DFT results

The etch step (*O)3Si(OH) + H2O(g) → (*O)2Si(OH)2 + *OH (H2O breaking the Si-O back bond) on amorphous SiO2 with a surface OH concentration of 4.1 × 10¹⁴ cm⁻² (Si site with initial Si–O bond lengths of 1.60, 1.63, 1.64 and 1.64 Å, cell area 1.45 nm²) was studied in r2SCAN+rVV10 (remark: one patch of a glass that a learned potential made; one site of one small amorphous model; the surface is metastable, as it has a lower form), where its r(Si-O) at the TS, bond formed equals 1.81 angstrom, its r(O-H) at the TS, bond formed equals 1.33 angstrom, its interatomic O-H distance in the activated complex (bond cleaved by the reaction) equals 1.11 angstrom, its interatomic Si-O distance in the activated complex (bond cleaved by the reaction) equals 2.08 angstrom and its ω_imag at the TS, lower bound on its absolute value equals 608 cm-1. Within PBEsol, Ru2Si with an amorphous structure (structure obtained by quenching the liquid) (remark: a learned potential made the glass) is found to have a characteristic distance from Si to its nearest Si neighbour of 2.74 angstrom, a typical separation between each Si atom and its closest Ru atom of 2.35 angstrom and a characteristic distance from Ru to its nearest Ru neighbour of 2.61 angstrom. A Ga atom (with a share of the trapped electrons; neighbours O at 1.81, 1.83 and 1.97 Å; nearest metal Ga at 2.46 Å; 2.46 Å from the defect) at interstitial H (charge -1; as a hydroxyl; nearest metals Zn at 2.4 Å, Ga at 2.5 Å, In at 2.5 Å, In at 2.8 Å and Ga at 3.2 Å) in amorphous InGaZnO4 with a low mass density of 5.53 g cm⁻³ was studied in LAK on r2SCAN geometries (remark: such values missed their lab check; a learned potential made the glass; metals trap two of the electrons, and in HSE06 such forms are almost never as stable as charge +1; includes a lasting rearrangement of the glass), where its nuclear quadrupole coupling constant C_Q of ⁷¹Ga equals 18.4 MHz and its electric-field-gradient (EFG) asymmetry η equals 0.33. In replacing Al (In_Al) in zinc-blende aluminum arsenide (electrically neutral) was studied in r2SCAN + T-matrix and Boltzmann transport (remark: this method missed its lab check), where its lattice thermal conductivity (LTC) with 1 × 10^17 defects/cm^3 at T = 300 K equals 100 W/m·K, its lattice component of the thermal conductivity at 300 K with 1 × 10¹⁸ defects per cm³ equals 96.2 W/m·K, its κph (T = 300 K, n_def = 1 × 10¹⁹ cm⁻³) equals 77.0 W/m·K, its lattice contribution to the thermal conductivity at 300 K with 1 × 10²⁰ defects per cm³ equals 39.4 W/m·K and its 300 K lattice thermal conductivity at a defect density of 1E21 cm-3 equals 14.9 W/m·K. C on O's site in beta-Ga2O3 (C2/m) (on the O site with 3 Ga neighbours at a mean 1.91 Å, net spin 0 μB at charge +4 and 1 μB at charge +3, in a metastable form at charge +4) was studied in r²SCAN (remark: it has rearranged away from the named sites; one charge is never the lowest (negative U); an unsure charge correction), where its mass-weighted lattice relaxation ΔQ between the +4 and +3 charge states equals 2.93 amu^½ Å and its largest atomic displacement between the +4 and +3 charge states equals 0.19 angstrom. Within PBE0-D3(BJ)//ωB97X-D3(BJ), gaseous ReOCl⁺ (quartet, cation of: chlorooxorhenium) (remark: the doublet is spin-contaminated, so the true gap may differ much) is found to have an electronic spin-state splitting E_doublet − E_quartet of 0.44 eV. A complex of the C interstitial and a substitutional As dopant (C_i–As_Si) in c-silicon (charge 0, spin 1/2, about Cs symmetry, nucleus: As with 1 C at 1.90 Å and 2 Si at 2.34 Å, part of the defect, 1.9 Å from the atom with the most spin) was studied in r2SCAN on HSE06 geometries (remark: sensitive to the k-mesh; the isotropic part lacks core polarization; in a test radical the isotropic part was over 25% off the all-electron value), where its isotropic part of the ⁷⁵As hyperfine interaction equals -0.49 MHz and its b(⁷⁵As) (anisotropic hf term, A∥ = a + 2b) equals -4.99 MHz. cubic iron (Fe) (Im-3m, #229) (shear plane (110), shear direction [1-11], remaining stresses zero) was studied in RPBE (remark: functionals differ widely for this metal), where its shear stress based on instantaneous area at a shear strain γ of 1.4% equals 0.92 GPa, its shear stress based on instantaneous area at a shear strain γ of 3.5% equals 2.20 GPa, its shear stress based on instantaneous area at a shear strain γ of 7% equals 3.93 GPa, its shear stress based on instantaneous area at a shear strain γ of 10.5% equals 5.33 GPa, its shear stress based on instantaneous area at a shear strain γ of 14% equals 6.11 GPa and its shear stress based on instantaneous area at a shear strain γ of 17.5% equals 6.19 GPa. Within r2SCAN+rVV10, monoclinic Hf0.5Zr0.5O2 of space group P21/c doped with La (3.12% of cation sites) and Sc (3.12% of cation sites), compensated by vacancies on 1.56% of O sites (fully relaxed Hf15Zr15LaScO63 supercell, one special quasi-random structure) (remark: not checked against measurements) is found to have a mean optical dielectric constant of 4.71. Within LDA, GaN (wurtzite), Mg content 16.7% and Hf content 16.7% of cation sites ((0001) film, -2% epitaxial strain, one Ga32Mg8Hf8N48 SQS supercell) (remark: not checked against measurements) is found to have an a-axis lattice parameter of 3.187 angstrom and a c lattice parameter of 5.261 angstrom. the reaction N(CH3)3* → CH3N(CH2)CH3* + H* on Mo(110) was studied in RPBE//rev-vdW-DF2 (remark: not checked against measurements), where its reaction energy with each species adsorbed separately equals -0.49 eV. Ni-doped tetragonal (P42/nmc) HfO2 with Ni on 6.25% of cation sites and compensating vacancies on 3.12% of O sites (fully relaxed Hf30Ni2O62 supercell, one special quasi-random structure) was studied in PBEsol (remark: not checked against measurements; the tetragonal cell is distorted, and is tetragonal only on average), where its shortest axis of the pseudocubic unit cell equals 5.048 angstrom, its intermediate pseudocubic lattice constant equals 5.057 angstrom and its longest pseudocubic lattice constant equals 5.128 angstrom. Ru in place of one Si atom 3.0 Å below the Co/Si-terminated CoSi(100) surface was studied in rev-vdW-DF2 (remark: this method missed its lab check on pure metals; the clean slab may be magnetic), where its substitution energy E_sub (Ru on the Si site, elemental solid reference states) equals 2.61 eV. Within ωB97M-V//ωB97X-D3(BJ), the gas-phase reaction PtO⁻ → Pt⁻ + O (remark: not checked against measurements; includes a large, rough spin-orbit shift) is found to have a ΔE_diss(0 K) of 4.03 eV. the reaction SiCl3N(CH3)2* → N(CH3)2* + SiCl3* on Ru/Si-terminated CsCl-type RuSi(110) was studied in harmonic transition-state theory on RPBE//rev-vdW-DF2 (remark: only an estimate, as no saddle converged), where its log₁₀(k_−1/s⁻¹), reverse step, per site with θ = 1 for each reacting adsorbate, T = 300 °C equals -5.8 and its log10 of the reactive sticking coefficient at 300 °C equals -26.4. Within B2GP-PLYP-D3(BJ)//ωB97X-D3(BJ), the gas-phase dissociative ionization e⁻ + WCp(CO)(NO) → W(CO)(NO)⁺ + Cp + 2 e⁻ (remark: not checked against measurements; the double hybrid and the other functionals disagree; a ground state's spin is unsure) is found to have a thermochemical onset at 0 K of 13.44 eV. Within r2SCAN + spin-orbit coupling, hexagonal Pd5Sr (P6/mmm, #191) (r2SCAN lattice parameters and atomic positions) is found to have a ⟨vF⟩ of 4.41 ×10⁵ m/s. A free-standing 0.49 nm diameter [111] nanowire of Ta (Im-3m) (3 atoms per repeat, 300 K, current along the wire) was studied in RPBE on rescaled r2SCAN geometries (remark: not checked against measurements; functionals differ widely on its moments), where its ballistic conductance Gb with EF shifted by -0.2 eV equals 3.93 G₀, its ballistic conductance Gb with EF shifted by -0.1 eV equals 3.47 G₀, its ballistic conductance Gb with EF shifted by +0.1 eV equals 3.58 G₀ and its ballistic conductance Gb with EF shifted by +0.2 eV equals 4.04 G₀. Cl2 adsorbed on fluorinated monoclinic HfO2(001), with 7.6 bridging F per nm² (coverage 0.95 per nm², intact) was studied in r2SCAN+rVV10 (remark: one of several forms of this termination; the surface is metastable, as it has a lower form), where its total Bader charge summed over the adsorbate atoms, net of nuclear charge equals -0.02 e and its adsorption-induced change in vacuum level, ΔE_vac equals -0.19 eV. Within PBE0-D3(BJ)//ωB97X-D3(BJ), dissociative ionization of gas-phase AsOF2 by electron impact to give AsOF⁺ + F + 2e⁻ (remark: not checked against measurements) is found to have a thermochemical onset at 0 K of 13.72 eV. the gas-phase reaction e + PCl5 → PCl4 + Cl⁺ + 2e was studied in CCSD(T)//ωB97X-D3(BJ) (remark: not checked against measurements), where its thermochemical onset at 0 K equals 15.28 eV. Within transition-state theory on optB88-vdW//r2SCAN+rVV10, the reaction ZrCl4 → ZrCl3* + Cl* at a full inhibitor layer of butanethiol (bound by BuSH → C4H9S* + ½ H2; 5.6 per nm²), less one molecule per cell, on bare TiN(100) surface (1.78 nm² supercell, gas pressure 10 Pa) (remark: not checked against measurements; an unconfirmed saddle; its electronic state is in doubt; other bonds change too; the inhibitors move aside, over an unknown barrier; the reference layer relaxed to a lower form; with estimated vibrations) is found to have a log10 of the site-normalised net rate (s⁻¹) at 150 °C, parallel reactions not considered of -11.8, a log10 of the site-normalised net rate (s⁻¹) at 250 °C, parallel reactions not considered of -9.8 and a log10 of the site-normalised net rate (s⁻¹) at 350 °C, parallel reactions not considered of -9.7. Within r²SCAN, SiGe (F-43m) with 6.25% of the Ge atoms replaced by In (1.5×10²¹ cm⁻³) (long-range-ordered alloy, regularly spaced neutral dopants, constrained to the pristine r2SCAN cell) (remark: not checked against measurements) is found to have a mean stress-free linear lattice strain of 0.510 %, a dopant lattice expansion coefficient β = (Δa/a)/N of 3.48 Å³ and a calculated lattice-strain contribution to the doping-induced band gap change of 0.024 eV. the second transition state for cleavage of the Si-N bond in the silicon nitride cluster model Si(NH2)F2-NH2 by aqueous HF2⁻ (3 further explicit waters, etchant at 1 mol/L, associative path; at this point: 2 H transfers) was studied in B3LYP-D4/C-PCM, where its length of the Si–N bond to the leaving group equals 1.785 angstrom and its imaginary frequency magnitude equals 876 cm-1. Within rev-vdW-DF2//r2SCAN+rVV10, the etch reaction 1/2 Al2O3(s) + 3 HCl(g) + NH3(g) → AlCl3(NH3)(g) + 1.5 H2O(g) of bulk crystalline Al2O3 (R-3c) (remark: only r2SCAN+rVV10 has a lab check's verdict) is found to have a ΔE_overall per atom removed of -0.21 eV. wz-GaN with a cation-site In concentration of 4.17% (fully relaxed Ga46In2N48 supercell, one special quasi-random structure) was studied in r²SCAN (remark: not checked against measurements), where its ε11^S (static, ⊥ c) equals 9.75 and its ε33^S (static) equals 10.79. Interstitial Na in HfZrO4 (P21) (an ordered alloy) was studied in r2SCAN with HSE06 band edges + a polaron self-interaction correction (remark: the carriers may be the host's own; a lower state may be missing; such peaks were too low in GaN), where its Eem (radiative h⁺ capture, initial charge 0) equals 3.87 eV. Within rev-vdW-DF2, cleavage of hydrogen from surface-bound CH3O, with HCHO and H both staying adsorbed, on RuAl(100) terminated by aluminum (remark: this method missed its lab check; a structure isn't fully relaxed) is found to have a forward activation barrier from the adsorbed reactant of 1.46 eV. the isolated neutral H–Sc diatomic system (lowest-energy state found, with respect to the isolated atoms) was studied in scalar-relativistic r2SCAN (remark: not checked against measurements), where its pair potential V(r) at r = 0.6 Å equals 39.85 eV, its pair potential V(r) at r = 0.7 Å equals 23.79 eV, its pair potential V(r) at r = 0.8 Å equals 14.59 eV, its pair potential V(r) at r = 0.9 Å equals 8.893 eV, its pair potential V(r) at r = 1 Å equals 5.134 eV and its pair potential V(r) at r = 1.1 Å equals 2.551 eV. Within PBEsol, the Σ5 (001) twist grain boundary in fcc Cu (remark: the same calculation in r2SCAN missed its lab check) is found to have a GBE (grain boundary energy) of 0.859 J m-2. a wurtzite AlN(0001) capacitor with short-circuited Ta(110) electrodes (8-cation-layer monodomain film, abrupt interfaces, body-centered cubic tantalum strained to match) was studied in TASK on r2SCAN+rVV10 geometries (remark: the same calculation in HSE06 missed its lab check), where its electron Schottky barrier height with polarization pointing away from the interface equals 2.71 eV, its electron Schottky barrier height with polarization pointing toward the interface equals 3.51 eV, its Φp (P pointing away from the interface) equals 3.32 eV and its φBp at the interface where P points from the film into the electrode equals 2.52 eV. dissociative ionization of gas-phase Rh(O)H by electron impact to give RhH⁺ + O + 2e⁻ was studied in B2GP-PLYP-D3(BJ)//ωB97X-D3(BJ) (remark: not checked against measurements), where its thermochemical onset at 0 K equals 12.45 eV.